DFT results

r²SCAN run on Er-Be compound ErBe13 [Fm-3c] finished: lightness in the CIE L*a*b* color space = 75, color coordinate a* = -1, CIELAB yellow-blue coordinate b* = 4, metric chroma C*ab = 4
r2SCAN+U run on Mn2SnO4 (manganese tin oxide) [Pbam] finished: zz component of the Mn electric-field-gradient tensor in its principal axis system = -3.33 ×10²¹ V/m², ηQ(Mn) = 0.56, size of the Mn NMR quadrupolar coupling CQ = 26.6 MHz, highest-frequency Mn NQR line = 7.56 MHz, zz component of the Sn electric-field-gradient tensor in its principal axis system = 7.42 ×10²¹ V/m², ηQ(Sn) = 0.69
r²SCAN run on Ti-Ni-Al compound Ti2Ni2Al [P42/mnm] finished: abs. cross section per particle volume (small sphere in water, 400–700 nm) = 13 μm²/μm³, abs. cross section per particle volume (small sphere in water, 700–1350 nm) = 3.9 μm²/μm³
r2SCAN+rVV10 run on TlSe-type In0.5Ga0.5Te [I4/mcm] finished: interband absorption onset energy = 0.89 eV, solar absorptance of an opaque sample = 57 %, visible transmittance T_vis at a film thickness of 10 nm = 24 %, bandwidth of hyperbolic dispersion = 0.00 eV, average interband dielectric loss factor ε″ over the 800–2500 nm band = 1.7